{"formula": "F-43m BeTe(110) on P-4m2 AlInP2(100) [zincblende (110)], fit 3", "xc": "r²SCAN+rVV10", "remark": "this method missed its lab check", "Ev(film) - Ev(substrate) [eV]": 0.27, "Ec(film) - Ec(substrate) [eV]": 0.49}